First-principles data

Within PET-OMat-S (machine-learned potential), Al4CuPt5 [P4/mmm] (at the lattice parameters of Ni5CuAl4) is found to have a single-crystal elastic constant C11 of 413.4 GPa, a single-crystal elastic constant C12 of 459.6 GPa, a single-crystal elastic constant C13 of 471.4 GPa, a single-crystal elastic constant C33 of 409.9 GPa and a single-crystal elastic constant C44 of 184.3 GPa. Within MACE-MPA-0+D3(BJ) (machine-learned potential), Pb2HfO4 [I4/mmm] (at 15 GPa) is found to have a single-crystal elastic constant C11 of 356.5 GPa, a single-crystal elastic constant C12 of 106.8 GPa, a single-crystal elastic constant C13 of 153.5 GPa, a single-crystal elastic constant C33 of 374.3 GPa and a single-crystal elastic constant C44 of -75.84 GPa. Pt3Se2 [R32] was studied in SevenNet-l3i5 (machine-learned potential), where its single-crystal elastic constant C11 equals 127.8 GPa, its single-crystal elastic constant C12 equals 91.86 GPa, its single-crystal elastic constant C13 equals 52.55 GPa, its single-crystal elastic constant C33 equals 122.2 GPa and its single-crystal elastic constant C44 equals -13.46 GPa. TlScTe2O8 [P-3m1] was studied in MACE-MPA-0 (machine-learned potential), where its single-crystal elastic constant C11 equals 52.32 GPa, its single-crystal elastic constant C12 equals 72.33 GPa, its single-crystal elastic constant C13 equals 14.52 GPa, its single-crystal elastic constant C33 equals 28.66 GPa and its single-crystal elastic constant C44 equals 13.55 GPa.